First-principles data

Calculations on InGaZnO4 (R3m) with Ge on 6.25% of the In sites (7.7×10²⁰ cm⁻³) (crystal with Ga and Zn in separate layers, periodic array of neutral dopants, at the undoped r2SCAN lattice, no spin-orbit coupling) with r2SCAN (remark: the same calculation in HSE06 missed its lab check) yield a Burstein–Moss shift of the undoped host at the same electron concentration in the rigid-band approximation of 1.005 eV, an optical effective mass of the undoped host in the rigid-band approximation at the same electron concentration of 0.391 m_0 and an unscreened intraband plasma energy ħω_p of the dopant-free host with the Fermi level rigidly shifted to the same electron density of 1.64 eV. Calculations on GaAs (space group F-43m) doped with Be to 1.4×10²¹ cm⁻³ (6.25% substitution of Ga) (neutral dopants arranged periodically, fixed undoped r2SCAN cell, without spin-orbit interaction) with HSE06 on r2SCAN geometries (remark: this method missed its lab check) yield a ΔEBM (pristine host, rigid-band model, equal hole density) of 0.652 eV, an optical effective mass of the undoped host at the same hole concentration in the rigid-band approximation of 0.428 m_0 and a bare plasma energy for the same number of holes in the rigid bands of the undoped host of 2.10 eV. With TASK on r2SCAN geometries, we obtain for InP (F-43m) with Te on 6.25% of the P sites (1.2×10²¹ cm⁻³) (periodic array of neutral dopants, at the undoped r2SCAN+rVV10 lattice, no spin-orbit coupling) (remark: the same calculation in HSE06 missed its lab check) a Burstein–Moss shift of the undoped host at the same electron concentration in the rigid-band approximation of 0.973 eV, an optical effective mass of the undoped host in the rigid-band approximation at the same electron concentration of 0.311 m_0 and an unscreened intraband plasma energy ħω_p of the dopant-free host with the Fermi level rigidly shifted to the same electron density of 2.33 eV. With TASK on r2SCAN geometries, we obtain for InAs (F-43m) at a substitutional Si doping level of 5.6×10²⁰ cm⁻³ (As-site dopant fraction x = 3.12%) (periodically arranged neutral impurities, cell dimensions from r2SCAN+rVV10 for the undoped crystal, no spin-orbit interaction) (remark: the same calculation in HSE06 missed its lab check) a ΔEBM (pristine host, rigid-band model, equal hole density) of 0.365 eV, an optical effective mass of the undoped host at the same hole concentration in the rigid-band approximation of 0.460 m_0 and a bare plasma energy for the same number of holes in the rigid bands of the undoped host of 1.29 eV. Calculations on InP (space group F-43m) doped with Be to 1.2×10²¹ cm⁻³ (6.25% substitution of In) (periodically arranged neutral impurities, cell dimensions from r2SCAN+rVV10 for the undoped crystal, no spin-orbit interaction) with TASK on r2SCAN geometries (remark: the same calculation in HSE06 missed its lab check) yield a ΔEBM (pristine host, rigid-band model, equal hole density) of 0.502 eV, an optical effective mass of the undoped host at the same hole concentration in the rigid-band approximation of 0.520 m_0 and a bare plasma energy for the same number of holes in the rigid bands of the undoped host of 1.80 eV. With TASK on r2SCAN geometries, we obtain for tungsten-doped SnO₂ (space group P42/mnm) with 6.25% of the tin substituted (1.7×10²¹ dopant atoms/cm³) (neutral dopants arranged periodically, fixed undoped r2SCAN cell, without spin-orbit interaction) (remark: the same calculation in HSE06 missed its lab check; dopant states pin the Fermi level, so the carrier count is an estimate) a Burstein–Moss shift of the undoped host at the same electron concentration in the rigid-band approximation of 0.791 eV, an optical effective mass of the undoped host in the rigid-band approximation at the same electron concentration of 0.339 m_0 and an unscreened intraband plasma energy ħω_p of the dopant-free host with the Fermi level rigidly shifted to the same electron density of 1.30 eV. With TASK on r2SCAN geometries, we obtain for GaAs (F-43m) with S on 3.12% of the As sites (6.9×10²⁰ cm⁻³) (periodic array of neutral dopants, at the undoped r2SCAN lattice, no spin-orbit coupling) (remark: the same calculation in HSE06 missed its lab check; the sampled k-points may miss some valleys) an optical bandgap increase of the undoped host with as many excess electrons in a homogeneous neutralizing background of 0.710 eV, a m*e,opt of the undoped host at matched carrier density with jellium compensation of 0.208 m_0 and a bare plasma energy of the jellium-doped host at the same electron density of 2.13 eV. With LAK on r2SCAN geometries, we obtain for niobium-doped SnO₂ (space group P42/mnm) with 4.17% of the tin substituted (1.1×10²¹ dopant atoms/cm³) (neutral dopants arranged periodically, fixed undoped r2SCAN cell, without spin-orbit interaction) (remark: the same calculation in HSE06 missed its lab check; dopant states pin the Fermi level, so the carrier count is an estimate) a Burstein–Moss shift of the undoped host at the same electron concentration in the rigid-band approximation of 0.380 eV, an optical effective mass of the undoped host in the rigid-band approximation at the same electron concentration of 0.280 m_0 and an unscreened intraband plasma energy ħω_p of the dopant-free host with the Fermi level rigidly shifted to the same electron density of 0.752 eV. Calculations on ZnO (P63mc) with Br on 2.78% of the O sites (1.2×10²¹ cm⁻³) (periodic array of neutral dopants, at the undoped r2SCAN lattice, no spin-orbit coupling) with TASK on r2SCAN geometries (remark: the same calculation in HSE06 missed its lab check) yield a Burstein–Moss shift of the undoped host at the same electron concentration in the rigid-band approximation of 1.281 eV, an optical effective mass of the undoped host in the rigid-band approximation at the same electron concentration of 0.460 m_0 and an unscreened intraband plasma energy ħω_p of the dopant-free host with the Fermi level rigidly shifted to the same electron density of 1.88 eV. Calculations on InAs (F-43m) with C on 6.25% of the As sites (1.1×10²¹ cm⁻³) (periodic array of neutral dopants, at the undoped r2SCAN+rVV10 lattice, no spin-orbit coupling) with TASK on r2SCAN geometries (remark: the same calculation in HSE06 missed its lab check) yield a ΔEBM (pristine host, rigid-band model, equal hole density) of 0.574 eV, an optical effective mass of the undoped host at the same hole concentration in the rigid-band approximation of 0.484 m_0 and a bare plasma energy for the same number of holes in the rigid bands of the undoped host of 1.78 eV. With r2SCAN, we obtain for InAs (F-43m) at a substitutional Zn doping level of 5.6×10²⁰ cm⁻³ (In-site dopant fraction x = 3.12%) (periodically arranged neutral impurities, cell dimensions from r2SCAN+rVV10 for the undoped crystal, no spin-orbit interaction) (remark: the same calculation in HSE06 missed its lab check) a ΔEBM (pristine host, rigid-band model, equal hole density) of 0.396 eV, an optical effective mass of the undoped host at the same hole concentration in the rigid-band approximation of 0.473 m_0 and a bare plasma energy for the same number of holes in the rigid bands of the undoped host of 1.27 eV. With r2SCAN, we obtain for GaN (P63mc) with Sn on 2.08% of the Ga sites (9.2×10²⁰ cm⁻³) (periodic array of neutral dopants, at the undoped r2SCAN lattice, no spin-orbit coupling) (remark: the same calculation in HSE06 missed its lab check) a Burstein–Moss shift of the undoped host at the same electron concentration in the rigid-band approximation of 1.330 eV, an optical effective mass of the undoped host in the rigid-band approximation at the same electron concentration of 0.420 m_0 and an unscreened intraband plasma energy ħω_p of the dopant-free host with the Fermi level rigidly shifted to the same electron density of 1.73 eV. With r2SCAN, we obtain for β-Ga2O3 (C2/m) with Ti on 2.5% of the Ga sites (9.5×10²⁰ cm⁻³) (periodic array of neutral dopants, site beside 6 O, at the undoped r2SCAN lattice, no spin-orbit coupling) (remark: the same calculation in HSE06 missed its lab check; dopant states pin the Fermi level, so the carrier count is an estimate) a Burstein–Moss shift of the undoped host at the same electron concentration in the rigid-band approximation of 0.339 eV, an optical effective mass of the undoped host in the rigid-band approximation at the same electron concentration of 0.308 m_0 and an unscreened intraband plasma energy ħω_p of the dopant-free host with the Fermi level rigidly shifted to the same electron density of 0.772 eV. Calculations on InGaZnO₄ in the R3m structure with 11.1% W occupancy of the Ga positions (dopant density 1.4×10²¹ cm⁻³) (gallium and zinc occupying different crystal layers, neutral dopant superlattice, r2SCAN cell parameters of the undoped host, site symmetry m (Cs), SOC excluded) with HSE06 on r2SCAN geometries (remark: this method missed its lab check; another form is close in energy, and other methods may prefer it) yield a Burstein–Moss shift of the undoped host at the same electron concentration in the rigid-band approximation of 1.341 eV, an optical effective mass of the undoped host in the rigid-band approximation at the same electron concentration of 0.455 m_0 and an unscreened intraband plasma energy ħω_p of the dopant-free host with the Fermi level rigidly shifted to the same electron density of 2.03 eV. With LAK on r2SCAN geometries, we obtain for chlorine-doped SnO₂ (space group P42/mnm) with 3.12% of the oxygen substituted (1.7×10²¹ dopant atoms/cm³) (neutral dopants in a periodic supercell, undoped r2SCAN lattice parameters, C2v site symmetry, without SOC) (remark: the same calculation in HSE06 missed its lab check; another form is close in energy, and other methods may prefer it) a Burstein–Moss shift of the undoped host at the same electron concentration in the rigid-band approximation of 1.776 eV, an optical effective mass of the undoped host in the rigid-band approximation at the same electron concentration of 0.454 m_0 and an unscreened intraband plasma energy ħω_p of the dopant-free host with the Fermi level rigidly shifted to the same electron density of 2.29 eV. With LAK on r2SCAN geometries, we obtain for InAs (F-43m) with Mg on 3.7% of the In sites (6.6×10²⁰ cm⁻³) (periodic array of neutral dopants, at the undoped r2SCAN+rVV10 lattice, no spin-orbit coupling) (remark: the same calculation in HSE06 missed its lab check) a doping-induced increase in optical bandgap of 0.436 eV, a hole optical effective mass of 0.513 m_0 and a ħω_p of 1.33 eV. Calculations on β-Ga₂O₃ (C2/m) with 8.33% Nb occupancy of the Ga sublattice (N_Nb = 3.2×10²¹ cm⁻³) (charge-neutral periodic doping, site bonded to 6 oxygen atoms, cell fixed to the undoped r2SCAN lattice, dopant site symmetry m, no spin-orbit interaction) with LAK on r2SCAN geometries (remark: the same calculation in HSE06 missed its lab check; dopant states pin the Fermi level, so the carrier count is an estimate) yield a Burstein–Moss shift of the undoped host at the same electron concentration in the rigid-band approximation of 0.522 eV, an optical effective mass of the undoped host in the rigid-band approximation at the same electron concentration of 0.345 m_0 and an unscreened intraband plasma energy ħω_p of the dopant-free host with the Fermi level rigidly shifted to the same electron density of 1.07 eV. Calculations on ZnO (P63mc) with Hf on 1.39% of the Zn sites (5.9×10²⁰ cm⁻³) (periodic array of neutral dopants, at the undoped r2SCAN lattice, no spin-orbit coupling) with r2SCAN (remark: the same calculation in HSE06 missed its lab check) yield a Burstein–Moss shift of the undoped host at the same electron concentration in the rigid-band approximation of 1.353 eV, an optical effective mass of the undoped host in the rigid-band approximation at the same electron concentration of 0.470 m_0 and an unscreened intraband plasma energy ħω_p of the dopant-free host with the Fermi level rigidly shifted to the same electron density of 1.86 eV. With TASK on r2SCAN+rVV10 geometries, we obtain for tantalum-doped 2H-MoTe₂ (P63/mmc) at a doping level of 4.1×10²⁰ atoms/cm³ (3.12% Mo-site substitution) (layered bulk, periodic dopants (q = 0), undoped r2SCAN+rVV10 cell, w/o SOC) (remark: the same calculation in HSE06 missed its lab check; the sampled k-points may miss some valleys) a doping-induced increase in optical bandgap of 0.025 eV. With r2SCAN, we obtain for gallium-doped germanium (Fd-3m) with a substitutional dopant concentration of 6.8×10²⁰ cm⁻³ (1.56 at.%) (neutral dopants on a regular lattice, r2SCAN cell of the dopant-free crystal, SOC off, L valley used for the CBM) (remark: the same calculation in HSE06 missed its lab check) a ΔEBM (pristine host, rigid-band model, equal hole density) of 0.637 eV, an optical effective mass of the undoped host at the same hole concentration in the rigid-band approximation of 0.287 m_0 and a bare plasma energy for the same number of holes in the rigid bands of the undoped host of 1.81 eV. With r2SCAN, we obtain for GaAs (F-43m) at a substitutional Ge doping level of 6.9×10²⁰ cm⁻³ (Ga-site dopant fraction x = 3.12%) (neutral dopants arranged periodically, fixed undoped r2SCAN cell, without spin-orbit interaction) (remark: the same calculation in HSE06 missed its lab check) a Burstein–Moss shift of the undoped host at the same electron concentration in the rigid-band approximation of 0.798 eV, an optical effective mass of the undoped host in the rigid-band approximation at the same electron concentration of 0.198 m_0 and an unscreened intraband plasma energy ħω_p of the dopant-free host with the Fermi level rigidly shifted to the same electron density of 2.19 eV. With r2SCAN, we obtain for aluminum-doped germanium (Fd-3m) with a substitutional dopant concentration of 3.4×10²⁰ cm⁻³ (0.781 at.%) (neutral dopants on a regular lattice, r2SCAN cell of the dopant-free crystal, SOC off, L valley used for the CBM) (remark: the same calculation in HSE06 missed its lab check) a ΔEBM (pristine host, rigid-band model, equal hole density) of 0.421 eV, an optical effective mass of the undoped host at the same hole concentration in the rigid-band approximation of 0.267 m_0 and a bare plasma energy for the same number of holes in the rigid bands of the undoped host of 1.33 eV. Calculations on InGaZnO₄ (R3m) with [Sn_In] = 7.7×10²⁰ cm⁻³ (6.25% of all In sites) (crystal with separate Ga and Zn layers, neutral dopants in a periodic supercell, undoped r2SCAN lattice parameters, without SOC) with r2SCAN (remark: the same calculation in HSE06 missed its lab check) yield a Burstein–Moss shift of the undoped host at the same electron concentration in the rigid-band approximation of 1.005 eV, an optical effective mass of the undoped host in the rigid-band approximation at the same electron concentration of 0.391 m_0 and an unscreened intraband plasma energy ħω_p of the dopant-free host with the Fermi level rigidly shifted to the same electron density of 1.64 eV. Calculations on InAs (F-43m) at a substitutional Mg doping level of 5.6×10²⁰ cm⁻³ (In-site dopant fraction x = 3.12%) (periodically arranged neutral impurities, cell dimensions from r2SCAN+rVV10 for the undoped crystal, no spin-orbit interaction) with LAK on r2SCAN geometries (remark: the same calculation in HSE06 missed its lab check) yield a doping-induced increase in optical bandgap of 0.409 eV, a hole optical effective mass of 0.505 m_0 and a ħω_p of 1.23 eV. Calculations on GaAs (F-43m) at a substitutional S doping level of 3.4×10²⁰ cm⁻³ (As-site dopant fraction x = 1.56%) (neutral dopants arranged periodically, fixed undoped r2SCAN cell, without spin-orbit interaction) with TASK on r2SCAN geometries (remark: the same calculation in HSE06 missed its lab check; the sampled k-points may miss some valleys) yield an optical bandgap increase of the undoped host with as many excess electrons in a homogeneous neutralizing background of 0.584 eV, a m*e,opt of the undoped host at matched carrier density with jellium compensation of 0.188 m_0 and a bare plasma energy of the jellium-doped host at the same electron density of 1.59 eV. With TASK on r2SCAN geometries, we obtain for Sn-doped β-Ga₂O₃ (C2/m, 2.5% of Ga sites substituted, 9.5×10²⁰ cm⁻³) (neutral dopants periodically arranged on sites with 6-fold oxygen coordination, undoped lattice constants from r2SCAN, SOC omitted) (remark: the same calculation in HSE06 missed its lab check) a Burstein–Moss shift of the undoped host at the same electron concentration in the rigid-band approximation of 0.982 eV, an optical effective mass of the undoped host in the rigid-band approximation at the same electron concentration of 0.438 m_0 and an unscreened intraband plasma energy ħω_p of the dopant-free host with the Fermi level rigidly shifted to the same electron density of 1.73 eV. Calculations on InAs (space group F-43m) doped with Be to 1.1×10²¹ cm⁻³ (6.25% substitution of In) (periodically arranged neutral impurities, cell dimensions from r2SCAN+rVV10 for the undoped crystal, no spin-orbit interaction) with LAK on r2SCAN geometries (remark: the same calculation in HSE06 missed its lab check) yield a ΔEBM (pristine host, rigid-band model, equal hole density) of 0.534 eV, an optical effective mass of the undoped host at the same hole concentration in the rigid-band approximation of 0.516 m_0 and a bare plasma energy for the same number of holes in the rigid bands of the undoped host of 1.72 eV. Calculations on InAs (F-43m) at a substitutional Mg doping level of 2.8×10²⁰ cm⁻³ (In-site dopant fraction x = 1.56%) (periodically arranged neutral impurities, cell dimensions from r2SCAN+rVV10 for the undoped crystal, no spin-orbit interaction) with TASK on r2SCAN geometries (remark: the same calculation in HSE06 missed its lab check) yield a ΔEBM (pristine host, rigid-band model, equal hole density) of 0.245 eV, an optical effective mass of the undoped host at the same hole concentration in the rigid-band approximation of 0.451 m_0 and a bare plasma energy for the same number of holes in the rigid bands of the undoped host of 0.922 eV. With TASK on r2SCAN geometries, we obtain for In₂O₃ in the Ia-3 structure with 3.12% substitution of In by W (9.5×10²⁰ cm⁻³) (charge-neutral periodic doping, site bonded to 6 oxygen atoms, cell fixed to the undoped r2SCAN lattice, dopant site symmetry 2, no spin-orbit interaction) (remark: the same calculation in HSE06 missed its lab check; another form is close in energy, and other methods may prefer it) a Burstein–Moss shift of the undoped host at the same electron concentration in the rigid-band approximation of 1.128 eV, an optical effective mass of the undoped host in the rigid-band approximation at the same electron concentration of 0.397 m_0 and an unscreened intraband plasma energy ħω_p of the dopant-free host with the Fermi level rigidly shifted to the same electron density of 1.82 eV. Calculations on boron-doped germanium (Fd-3m) with a substitutional dopant concentration of 6.8×10²⁰ cm⁻³ (1.56 at.%) (neutral dopants on a regular lattice, r2SCAN cell of the dopant-free crystal, SOC off, L valley used for the CBM) with r2SCAN (remark: the same calculation in HSE06 missed its lab check) yield an increase in the absorption threshold energy on adding the same number of holes to the undoped host in jellium of 0.644 eV, an optical effective mass of the undoped host with the same number of holes in a jellium background of 0.288 m_0 and an unscreened plasma energy Ep of the host crystal with the same hole density compensated by jellium instead of dopant ions of 1.81 eV. Calculations on GaAs (F-43m) with Si on 6.25% of the As sites (1.4×10²¹ cm⁻³) (periodic array of neutral dopants, at the undoped r2SCAN lattice, no spin-orbit coupling) with r2SCAN (remark: the same calculation in HSE06 missed its lab check) yield a ΔEBM (pristine host, rigid-band model, equal hole density) of 0.641 eV, an optical effective mass of the undoped host at the same hole concentration in the rigid-band approximation of 0.435 m_0 and a bare plasma energy for the same number of holes in the rigid bands of the undoped host of 2.09 eV. Calculations on tellurium-doped germanium (Fd-3m) with a substitutional dopant concentration of 8.1×10²⁰ cm⁻³ (1.85 at.%) (neutral dopants on a regular lattice, r2SCAN cell of the dopant-free crystal, SOC off, L valley used for the CBM) with LAK on r2SCAN geometries (remark: the same calculation in HSE06 missed its lab check; the sampled k-points may miss some valleys) yield an optical bandgap increase of the undoped host with as many excess electrons in a homogeneous neutralizing background of 0.513 eV, a m*e,opt of the undoped host at matched carrier density with jellium compensation of 0.225 m_0 and a bare plasma energy of the jellium-doped host at the same electron density of 3.15 eV.